Compound, Symmetry, Functional, Result
SrCdMn2F8, Cmmm, r²SCAN+U, effective mass of electrons 0.57 m_0
ScNi2Ge3, I4/mmm, r2SCAN meta-GGA, CIELAB lightness L* 77; a* value 1; CIELAB b* 2; C* (CIELAB color) 2